Relaxed structures from a DFT study of SiH3CH3 adsorbed on Si-terminated PtSi(011) (axes b < a < c) precovered with 7.6 F per nm²

They can include metastable forms and reference structures, such as a clean host or a free molecule. Learned potentials proposed many of the starting structures, and made any amorphous part.

A slab (CF12H6Pt48Si49), relaxed in rev-vdW-DF2 with the first 48 atoms held:
116
Lattice="13.2958 0 0 -5.9615 11.8844 0 0 0 27.5" pbc="T T F"
Si 6.135 1.099 6
Si 12.101 1.52 6
Si 1.321 4.07 6
Si 7.286 4.491 6
Si -3.494 7.041 6
Si 2.472 7.462 6
Si 4.988 10.012 6
Si -2.342 10.433 6
Pt 3.877 0.831 6.859
Pt 8.06 2.352 6.859
Pt -0.938 3.802 6.859
Pt 3.245 5.323 6.859
Pt 7.544 6.773 6.859
Pt -1.569 8.294 6.859
Pt 2.729 9.744 6.859
Pt 6.912 11.265 6.859
Pt 10.164 0.376 7.21
Pt 1.167 1.826 7.21
Pt 5.35 3.347 7.21
Pt 9.648 4.797 7.21
Pt 0.535 6.318 7.21
Pt 4.834 7.768 7.21
Pt -4.279 9.289 7.21
Pt 0.019 10.739 7.21
Si 7.906 0.108 8.069
Si 10.422 2.658 8.069
Si 3.091 3.079 8.069
Si 5.607 5.629 8.069
Si -1.723 6.051 8.069
Si 0.793 8.601 8.069
Si 6.758 9.022 8.069
Si -4.021 11.572 8.069
Si 4.608 0.151 9.099
Si 7.124 2.701 9.099
Si -0.206 3.122 9.099
Si 2.31 5.672 9.099
Si 8.275 6.093 9.099
Si -2.505 8.643 9.099
Si 3.461 9.065 9.099
Si 5.977 11.615 9.099
Pt 0.567 0.984 9.958
Pt 4.866 2.433 9.958
Pt 9.049 3.955 9.958
Pt 0.051 5.405 9.958
Pt 4.234 6.926 9.958
Pt 8.533 8.376 9.958
Pt -0.58 9.897 9.958
Pt 3.719 11.347 9.958
Pt 6.918 0.446 10.206
Pt 11.17 1.944 10.237
Pt 6.342 4.929 10.216
Pt -2.708 6.41 10.242
Pt 1.554 7.874 10.218
Pt 5.79 9.329 10.249
Pt 2.145 3.418 10.337
Pt -3.274 10.893 10.254
Si 8.882 1.631 11.014
Si -1.945 4.254 11.025
Si -0.688 7.589 11.017
Si 1.683 10.177 11.039
Si 3.027 1.316 11.123
Si 4.072 4.715 11.133
Si 7.776 10.567 11.069
Si 6.413 7.186 11.192
Si 7.987 4.121 12.23
Si 0.694 4.502 12.236
Si 4.277 10.361 12.241
Si -0.461 1.099 12.301
Si 9.152 7.574 12.27
Si -1.644 10.072 12.251
Pt 5.695 3.779 12.772
Pt 10.42 0.883 12.919
Pt 9.979 5.297 12.952
Pt -4.066 9.92 13.021
Pt 6.458 10.709 13.008
Pt 3.675 0.32 13.103
Pt 7.773 1.828 13.124
Pt 1.527 2.192 13.089
Pt -1.269 3.309 13.086
Pt 0.807 6.799 13.072
Pt -1.856 7.776 13.063
Pt 2.37 9.216 13.139
Pt 0.363 11.247 13.091
Pt 2.937 4.774 13.293
Pt 7.247 6.399 13.307
Pt 5.045 8.156 13.281
Si 5.448 1.654 13.854
Si 9.764 3.012 13.978
Si -1.113 5.627 14.041
Si 0.06 9.015 14.021
Si 2.633 11.546 14.016
Si 5.064 5.627 14.115
Si 2.975 7.082 14.101
Si 7.346 8.741 14.054
Si 1.61 0.07 14.453
Si 2.151 3.431 15.073
H 7.71 6.041 15.132
F 0.213 0.125 15.289
F 5.464 1.689 15.463
F 9.597 3.085 15.573
F -1.097 5.599 15.641
F 7.554 8.751 15.65
F -0.141 9.068 15.609
F 2.844 11.429 15.599
F 2.592 0.017 15.743
F 5.139 5.489 15.723
F 2.845 7.128 15.711
F 0.887 3.839 15.961
F 3.164 2.841 16.145
H 7.494 4.197 16.643
Si 7.995 5.595 16.633
H 9.481 5.671 16.691
H 6.085 6.833 17.633
C 7.151 6.707 17.862
H 7.63 7.691 17.913
H 7.234 6.224 18.849

A slab (CF12H6Pt48Si49), relaxed in rev-vdW-DF2 with the first 48 atoms held:
116
Lattice="13.2958 0 0 -5.9615 11.8844 0 0 0 27.5" pbc="T T F"
Si 6.135 1.099 6
Si 12.101 1.52 6
Si 1.321 4.07 6
Si 7.286 4.491 6
Si -3.494 7.041 6
Si 2.472 7.462 6
Si 4.988 10.012 6
Si -2.342 10.433 6
Pt 3.877 0.831 6.859
Pt 8.06 2.352 6.859
Pt -0.938 3.802 6.859
Pt 3.245 5.323 6.859
Pt 7.544 6.773 6.859
Pt -1.569 8.294 6.859
Pt 2.729 9.744 6.859
Pt 6.912 11.265 6.859
Pt 10.164 0.376 7.21
Pt 1.167 1.826 7.21
Pt 5.35 3.347 7.21
Pt 9.648 4.797 7.21
Pt 0.535 6.318 7.21
Pt 4.834 7.768 7.21
Pt -4.279 9.289 7.21
Pt 0.019 10.739 7.21
Si 7.906 0.108 8.069
Si 10.422 2.658 8.069
Si 3.091 3.079 8.069
Si 5.607 5.629 8.069
Si -1.723 6.051 8.069
Si 0.793 8.601 8.069
Si 6.758 9.022 8.069
Si -4.021 11.572 8.069
Si 4.608 0.151 9.099
Si 7.124 2.701 9.099
Si -0.206 3.122 9.099
Si 2.31 5.672 9.099
Si 8.275 6.093 9.099
Si -2.505 8.643 9.099
Si 3.461 9.065 9.099
Si 5.977 11.615 9.099
Pt 0.567 0.984 9.958
Pt 4.866 2.433 9.958
Pt 9.049 3.955 9.958
Pt 0.051 5.405 9.958
Pt 4.234 6.926 9.958
Pt 8.533 8.376 9.958
Pt -0.58 9.897 9.958
Pt 3.719 11.347 9.958
Pt 6.914 0.449 10.216
Pt 11.152 1.937 10.226
Pt 2.162 3.402 10.231
Pt 1.509 7.894 10.213
Pt 5.809 9.36 10.243
Pt -3.254 10.87 10.218
Pt 6.361 4.897 10.349
Pt -2.705 6.425 10.253
Si 8.878 1.627 11.016
Si -1.96 4.264 10.994
Si 7.815 10.544 11.031
Si 3.02 1.248 11.097
Si 4.101 4.695 11.101
Si 1.612 10.189 11.057
Si 6.433 7.209 11.152
Si -0.796 7.731 11.202
Si -0.521 1.107 12.202
Si 7.957 4.083 12.237
Si 0.675 4.517 12.179
Si 4.376 10.429 12.208
Si 9.17 7.521 12.294
Pt 10.455 0.869 12.93
Pt 1.454 2.3 12.858
Pt -1.296 3.291 13.043
Pt 9.989 5.266 12.957
Pt 0.874 6.802 12.958
Pt 5.195 8.286 12.997
Pt 2.499 9.156 13.008
Pt 5.6 3.678 13.12
Pt 2.894 4.807 13.081
Pt -3.967 9.8 13.124
Pt 6.673 10.739 13.085
Pt 7.807 1.817 13.151
Pt 7.257 6.293 13.21
Pt 0.417 11.199 13.206
Pt 3.495 0.392 13.307
Pt -1.86 7.778 13.45
Si 3.369 6.994 13.812
Si -0.99 5.548 13.941
Si 1.197 0.136 14.026
Si 9.77 3.008 14.024
Si 2.686 11.474 13.984
Si 5.624 1.402 14.108
Si 3.481 2.759 14.122
Si 7.332 8.572 14.089
Si 0.383 8.871 14.123
Si -1.746 10.171 14.072
Si 6.367 4.965 14.978
H -2.414 7.687 15.317
F 3.202 7.021 15.416
F -0.752 5.281 15.507
F 0.942 0.298 15.601
F 9.779 3.062 15.622
F 2.929 11.283 15.554
F 5.706 1.379 15.719
F 3.332 2.855 15.717
F 7.496 8.53 15.691
F 0.537 8.754 15.718
F -1.776 10.258 15.693
F 7.345 4.137 15.934
F 5.25 5.477 15.99
H 9.487 6.271 16.626
Si -2.79 7.341 16.825
H -4.143 9.415 17.185
H -1.529 6.801 17.39
C -3.398 8.839 17.746
H -2.558 9.495 18.005
H -3.872 8.486 18.676

A slab (CF12H6Pt48Si49), relaxed in rev-vdW-DF2 with the first 48 atoms held:
116
Lattice="13.2958 0 0 -5.9615 11.8844 0 0 0 27.5" pbc="T T F"
Si 6.135 1.099 6
Si 12.101 1.52 6
Si 1.321 4.07 6
Si 7.286 4.491 6
Si -3.494 7.041 6
Si 2.472 7.462 6
Si 4.988 10.012 6
Si -2.342 10.433 6
Pt 3.877 0.831 6.859
Pt 8.06 2.352 6.859
Pt -0.938 3.802 6.859
Pt 3.245 5.323 6.859
Pt 7.544 6.773 6.859
Pt -1.569 8.294 6.859
Pt 2.729 9.744 6.859
Pt 6.912 11.265 6.859
Pt 10.164 0.376 7.21
Pt 1.167 1.826 7.21
Pt 5.35 3.347 7.21
Pt 9.648 4.797 7.21
Pt 0.535 6.318 7.21
Pt 4.834 7.768 7.21
Pt -4.279 9.289 7.21
Pt 0.019 10.739 7.21
Si 7.906 0.108 8.069
Si 10.422 2.658 8.069
Si 3.091 3.079 8.069
Si 5.607 5.629 8.069
Si -1.723 6.051 8.069
Si 0.793 8.601 8.069
Si 6.758 9.022 8.069
Si -4.021 11.572 8.069
Si 4.608 0.151 9.099
Si 7.124 2.701 9.099
Si -0.206 3.122 9.099
Si 2.31 5.672 9.099
Si 8.275 6.093 9.099
Si -2.505 8.643 9.099
Si 3.461 9.065 9.099
Si 5.977 11.615 9.099
Pt 0.567 0.984 9.958
Pt 4.866 2.433 9.958
Pt 9.049 3.955 9.958
Pt 0.051 5.405 9.958
Pt 4.234 6.926 9.958
Pt 8.533 8.376 9.958
Pt -0.58 9.897 9.958
Pt 3.719 11.347 9.958
Pt 6.945 0.447 10.233
Pt 2.1 3.433 10.221
Pt 6.354 4.915 10.229
Pt -2.666 6.389 10.195
Pt 1.545 7.864 10.248
Pt 5.774 9.372 10.205
Pt -3.269 10.86 10.263
Pt 11.189 1.993 10.362
Si 2.815 1.31 11.041
Si 4.073 4.601 11.047
Si 6.518 7.22 11.02
Si 8.924 1.69 11.078
Si -0.668 7.51 11.074
Si 1.691 10.193 11.104
Si 7.769 10.581 11.077
Si -1.803 4.291 11.195
Si 5.524 1.558 12.215
Si -0.487 1.127 12.329
Si 2.99 6.974 12.303
Si 9.204 7.626 12.301
Si -1.593 10.077 12.273
Si 4.187 10.473 12.313
Si 8.105 4.145 12.406
Pt 10.036 5.446 12.842
Pt 5.648 3.934 12.937
Pt 5.089 8.183 12.912
Pt 3.609 0.372 13.035
Pt 7.704 1.919 13.028
Pt 6.449 10.717 12.996
Pt 10.328 0.883 13.101
Pt 7.217 6.346 13.096
Pt -1.726 7.821 13.138
Pt 2.348 9.084 13.071
Pt -4.045 9.957 13.059
Pt 0.468 11.234 13.059
Pt 1.504 2.2 13.214
Pt 2.905 4.749 13.171
Pt -1.215 3.302 13.332
Pt 0.843 6.702 13.832
Si 3.867 2.631 14.008
Si 4.912 6.012 13.988
Si 7.344 8.67 13.964
Si 0.146 9.052 14.112
Si 0.797 4.271 14.26
Si -1.363 5.642 14.268
Si 8.411 0 14.461
Si 1.568 0.058 14.54
Si 10.694 2.343 14.984
F 0.162 0.013 15.346
F 3.069 10.635 15.303
F 4.13 2.512 15.581
F 9.534 3.279 15.561
F 4.736 6.117 15.58
H 1.448 6.842 15.647
F 7.444 8.547 15.561
F -0.133 9.351 15.671
F 2.548 0.09 15.822
F 8.019 0.905 15.751
F 0.873 4.051 15.862
F -1.677 5.63 15.85
F 11.288 1.642 16.284
Si 1.843 7.005 17.166
H 2.615 8.28 17.195
H 2.716 5.835 17.451
H -0.369 7.869 17.883
H -0.274 6.096 18.069
C 0.282 7.037 18.181
H 0.54 7.163 19.244

A slab (F12Pt48Si48), relaxed in rev-vdW-DF2 with the first 48 atoms held:
108
Lattice="13.2958 0 0 -5.9615 11.8844 0 0 0 27.5" pbc="T T F"
Si 6.135 1.099 6
Si 12.101 1.52 6
Si 1.321 4.07 6
Si 7.286 4.491 6
Si -3.494 7.041 6
Si 2.472 7.462 6
Si 4.988 10.012 6
Si -2.342 10.433 6
Pt 3.877 0.831 6.859
Pt 8.06 2.352 6.859
Pt -0.938 3.802 6.859
Pt 3.245 5.323 6.859
Pt 7.544 6.773 6.859
Pt -1.569 8.294 6.859
Pt 2.729 9.744 6.859
Pt 6.912 11.265 6.859
Pt 10.164 0.376 7.21
Pt 1.167 1.826 7.21
Pt 5.35 3.347 7.21
Pt 9.648 4.797 7.21
Pt 0.535 6.318 7.21
Pt 4.834 7.768 7.21
Pt -4.279 9.289 7.21
Pt 0.019 10.739 7.21
Si 7.906 0.108 8.069
Si 10.422 2.658 8.069
Si 3.091 3.079 8.069
Si 5.607 5.629 8.069
Si -1.723 6.051 8.069
Si 0.793 8.601 8.069
Si 6.758 9.022 8.069
Si -4.021 11.572 8.069
Si 4.608 0.151 9.099
Si 7.124 2.701 9.099
Si -0.206 3.122 9.099
Si 2.31 5.672 9.099
Si 8.275 6.093 9.099
Si -2.505 8.643 9.099
Si 3.461 9.065 9.099
Si 5.977 11.615 9.099
Pt 0.567 0.984 9.958
Pt 4.866 2.433 9.958
Pt 9.049 3.955 9.958
Pt 0.051 5.405 9.958
Pt 4.234 6.926 9.958
Pt 8.533 8.376 9.958
Pt -0.58 9.897 9.958
Pt 3.719 11.347 9.958
Pt 6.923 0.444 10.204
Pt 11.174 1.941 10.24
Pt 6.344 4.931 10.217
Pt -2.703 6.403 10.245
Pt 1.554 7.872 10.216
Pt 5.774 9.354 10.238
Pt 2.147 3.418 10.339
Pt -3.277 10.889 10.253
Si 8.891 1.628 11.017
Si -1.943 4.25 11.039
Si -0.685 7.581 11.023
Si 1.686 10.174 11.04
Si 3.028 1.314 11.126
Si 4.083 4.702 11.149
Si 6.407 7.219 11.102
Si 7.778 10.565 11.085
Si 8.007 4.098 12.236
Si -0.46 1.087 12.312
Si 0.714 4.489 12.253
Si 9.152 7.548 12.268
Si -1.645 10.05 12.252
Si 4.299 10.364 12.258
Pt 5.705 3.763 12.792
Pt 10.429 0.878 12.936
Pt 9.985 5.288 12.987
Pt -4.066 9.881 13.032
Pt 6.487 10.687 13.038
Pt 3.661 0.29 13.094
Pt 7.78 1.811 13.121
Pt 1.529 2.184 13.09
Pt -1.267 3.304 13.101
Pt 7.222 6.331 13.113
Pt 0.826 6.78 13.085
Pt -1.847 7.759 13.068
Pt 2.388 9.199 13.129
Pt 0.368 11.226 13.077
Pt 5.059 8.141 13.245
Pt 2.975 4.764 13.321
Si 5.436 1.629 13.825
Si 9.756 3.021 14.011
Si 7.352 8.636 14.035
Si 0.075 8.996 14.019
Si 2.633 11.531 14.012
Si -1.106 5.616 14.058
Si 3.016 7.062 14.096
Si 5.145 5.613 14.164
Si 1.601 0.045 14.456
Si 2.17 3.41 15.085
F 0.212 0.125 15.3
F 5.457 1.649 15.433
F 9.51 3.129 15.587
F 7.577 8.505 15.615
F -0.124 9.064 15.603
F 2.836 11.399 15.592
F -1.076 5.587 15.654
F 2.886 7.132 15.702
F -3.369 11.866 15.734
F 5.285 5.539 15.758
F 0.901 3.824 15.96
F 3.172 2.797 16.15
